Calculated properties

reaction Ru(PhEt)(chd)(g) + 16 H2O(g) → Ru(s) + C6H6(g) + 8 CO2(g) + 22 H2(g), PhEt: ethylbenzene, chd: 1,3-cyclohexadiene by ωB97M(2) with measured sublimation enthalpies (remark: the same calculation in ωB97M-V missed its lab check) → reaction enthalpy at 298 K 6.68 eV
reaction 2 WOF4(g) + 3 SiCl4(g) + 6 H2(g) → W(s) + WO2F2(g) + 3 SiF2(g) + 12 HCl(g) by CCSD(T) with measured sublimation enthalpies → reaction enthalpy at 298 K 8.71 eV
reaction Mo(PhMe)2(g) + 20 CH3CH(CH3)OH(g) → Mo(s) + 20 CH3C(CH3)O(g) + 14 CH4(g) by ωB97M-V with measured sublimation enthalpies (remark: this method missed its lab check) → reaction enthalpy at 298 K -2.26 eV
balanced reaction MoI₄(g) + 10/3 SiH₃CH₃(g) → MoSi₂(s) + 4/3 SiI₃CH₃(g) + 4 H₂(g) + 2 CH₄(g) by ωB97M(2) with measured sublimation enthalpies and rev-vdW-DF2's formation energy of the solid (remark: the same calculation in ωB97M-V missed its lab check) → reaction enthalpy at 298 K -4.71 eV
reaction Ti(CH3)2Cp2(g) + 2 SiH3CH3(g) → TiSi2(s) + 2 CpH(g) + 4 CH4(g) by ωB97M(2) with measured sublimation enthalpies and rev-vdW-DF2's formation energy of the solid (remark: the same calculation in ωB97M-V missed its lab check) → reaction enthalpy at 298 K -1.83 eV
reaction Ni(EtCp)2(g) + 28 N2O(g) → Ni(s) + 14 CO2(g) + 9 H2(g) + 28 N2(g) by ωB97M(2) with measured sublimation enthalpies (remark: the same calculation in ωB97M-V missed its lab check) → reaction enthalpy at 298 K -82.23 eV